Simulation summary

Compound, Space group, Case, Theory, Remark, Room-temperature resistivity [μΩ-cm]
IrNiTiZn, "I-4m2, No. 119", -, PBEsol, -, 12
AgAlInMg, "Cm, No. 8", lattice fixed to that of MgAgInGa, r2SCAN, -, 9
Ta6CN2, P-31m, -, r2SCAN, -, 28
ordered Ba0.5Ca0.5, "Fd-3m, No. 227", -, r2SCAN, doubtful: two programs disagree under PBEsol, 55
Ag3Cu3Mo2, "Amm2, No. 38", lattice fixed to that of Mo2Ru3Ag3, PBEsol, -, 75
Mo6NbTi, "P4/mmm, No. 123", -, PBEsol, -, 6
ZrW2N3, Cm, -, PBEsol, -, 39
TaVGe2Si2, Amm2, -, r2SCAN, -, 12